Computed values

formula, space group, functional, remark, "energy of mixing ΔE_mix (reference states: TiO₂ and ZrO₂, both in space group Pnma) [meV per atom]"
zirconium titanate, Pmc2₁, PET-OMat-S+D3(BJ) (machine-learned potential), doubtful: the cell and its end members may not have kept one structure, 35.57